## low-density amorphous InGaZnO$_4$ (5.24 g/cm³), O atom (bonded to 2 Ga and 1 Zn; 2.16 Å from the defect) at interstitial H (charge +1; as a hydroxyl; nearest metals Ga at 2.4 Å, Ga at 2.5 Å, Ga at 2.5 Å, Ga at 2.6 Å and Zn at 2.8 Å)
r²SCAN results
remark: such values missed their lab check; a learned potential made the glass
nuclear quadrupole coupling constant C_Q of ¹⁷O: 4.77 MHz
quadrupolar asymmetry parameter η$_Q$: 0.68